{"formula": "chalcopyrite CuGaTe2", "case": "point defect Ti_Cu, 1 of 8 replaced", "xc": "MS-B86bl", "remark": "doubtful: the moment doesn't fit the electron count, so bands are partly filled on this k-mesh", "net spin moment of the cell [μB]": 2.184, "largest spin moment on one atom [μB]": 1.493}
{"formula": "Pt5Ni3", "sg": "P4/mmm", "case": "point defect Zn_Ni (site 1 of 2), 16.7% Zn-doped", "xc": "MN15-L", "remark": "doubtful", "net spin moment of the cell [μB]": 7.919}
{"formula": "CaH2O2-II", "case": "point defect V_H^0 (site 2 of 2), 40-atom host supercell", "xc": "r2SCAN", "net spin moment of the cell [μB]": 1, "largest spin moment on one atom [μB]": 0.787}
{"formula": "Fr3MnO4", "sg": "Imm2", "case": "point defect N_O (6-fold site), 1 of 16 replaced", "xc": "PBEsol", "net spin moment of the cell [μB]": 7, "largest spin moment on one atom [μB]": 1.442}
{"formula": "HfS3", "sg": "P2_1/m", "case": "point defect Na_Hf, 1 of 8 replaced", "xc": "LAK", "net spin moment of the cell [μB]": 1, "largest spin moment on one atom [μB]": 0.179}
{"formula": "Li8TeSe3O16", "sg": "P2", "case": "point defect V_Li^0 (site 3 of 5), 28-atom host supercell", "xc": "PBEsol", "net spin moment of the cell [μB]": 1}
{"formula": "TaMnFeSn", "sg": "F-43m", "case": "point defect V_Mn^0, 32-atom host supercell", "xc": "r2SCAN", "remark": "doubtful: the moment doesn't fit the electron count, so bands are partly filled on this k-mesh", "net spin moment of the cell [μB]": 30.55, "largest spin moment on one atom [μB]": 3.041}
{"formula": "alpha-quartz GeO2", "sg": "P3_121", "case": "point defect Cd_Ge, 1 of 9 replaced", "xc": "optB86b-vdW+U", "net spin moment of the cell [μB]": 2, "largest spin moment on one atom [μB]": 0.554}
{"formula": "Sr2HFCl2", "sg": "P-4m2", "case": "point defect S_Cl, 1 of 16 replaced", "xc": "r2SCAN", "net spin moment of the cell [μB]": 1}
{"formula": "InAl3B2P6", "sg": "P3m1", "case": "point defect Si_Al (site 1 of 3), 1 of 9 replaced", "xc": "vdW-DF2", "remark": "doubtful", "net spin moment of the cell [μB]": 0.241, "largest spin moment on one atom [μB]": 0.019}
{"formula": "CuHg2GaTe4", "sg": "I-42m", "case": "point defect Ni_Cu, 1 of 4 replaced", "xc": "PBEsol", "remark": "doubtful", "net spin moment of the cell [μB]": 0.324, "largest spin moment on one atom [μB]": 0.183}
{"formula": "In5As3S3", "sg": "Pm", "case": "point defect Zn_In (next to 4 As), 1 of 15 replaced", "xc": "TPSSh", "remark": "doubtful", "net spin moment of the cell [μB]": 0.000, "largest spin moment on one atom [μB]": 0.000}
{"formula": "CaF2", "sg": "Pnma", "case": "Sc substituting for Ca, 1 in 8", "xc": "PBEsol", "net spin moment of the cell [μB]": 1, "largest spin moment on one atom [μB]": 0.574}
{"formula": "high-temperature hexagonal BaAl2O4", "case": "point defect As_O (5-fold site), 12.5% As-doped", "xc": "MS-B86bl", "net spin moment of the cell [μB]": 1, "largest spin moment on one atom [μB]": 0.362}
{"formula": "ScInAlN3", "sg": "P3m1", "case": "point defect Pb_In (site 1 of 2), 1 of 6 replaced", "xc": "r2SCAN", "remark": "doubtful: the moment doesn't fit the electron count, so bands are partly filled on this k-mesh", "net spin moment of the cell [μB]": 0.875, "largest spin moment on one atom [μB]": 0.132}
{"formula": "RbMg4Sb3", "sg": "R-3m", "case": "point defect V_Sb^0 (8-fold site), 32-atom host supercell", "xc": "LDA", "remark": "doubtful: the moment doesn't fit the electron count, so bands are partly filled on this k-mesh", "net spin moment of the cell [μB]": 0.554, "largest spin moment on one atom [μB]": 0.074}
{"formula": "NaInTiF6", "sg": "P312", "case": "neutral F interstitial, 27-atom cell", "xc": "r2SCAN", "net spin moment of the cell [μB]": 1}
{"formula": "Ruddlesden-Popper Ba2SnO4", "case": "point defect Rh_Sn, 1 of 5 replaced", "xc": "EV93", "net spin moment of the cell [μB]": 1, "largest spin moment on one atom [μB]": 0.585}
{"formula": "KC2N2I", "sg": "C2/m", "case": "point defect V_K^0, 24-atom host supercell", "xc": "AM05", "remark": "doubtful: the moment doesn't fit the electron count, so bands are partly filled on this k-mesh", "net spin moment of the cell [μB]": 0.814, "largest spin moment on one atom [μB]": 0.133}
{"formula": "Ga3AlP3Sb", "sg": "Pmm2", "case": "point defect Al_Sb^0, 32-atom host supercell", "xc": "PBEsol", "remark": "doubtful: the moment doesn't fit the electron count, so bands are partly filled on this k-mesh", "net spin moment of the cell [μB]": 0.666, "largest spin moment on one atom [μB]": 0.070}
{"formula": "Ga5Al3P5As3", "sg": "Pm", "case": "neutral Ga-on-As antisite (site 1 of 3), 32-atom cell", "xc": "LDA", "remark": "doubtful", "net spin moment of the cell [μB]": 0.000}
{"formula": "Cd4Hg3Te7", "sg": "C2", "case": "vanadium replacing cadmium (site 3 of 4), 1 of 8 replaced", "xc": "PBEsol", "remark": "doubtful: the moment doesn't fit the electron count, so bands are partly filled on this k-mesh", "net spin moment of the cell [μB]": 2.833, "largest spin moment on one atom [μB]": 2.428}
{"formula": "dreyerite (BiVO4)", "case": "point defect W_V, 25% W-doped", "xc": "LDA+U", "net spin moment of the cell [μB]": 1, "largest spin moment on one atom [μB]": 0.440}
{"formula": "BaMnWO6", "sg": "P312", "case": "neutral He interstitial, 27-atom cell", "xc": "PBEsol", "net spin moment of the cell [μB]": 9, "largest spin moment on one atom [μB]": 2.516}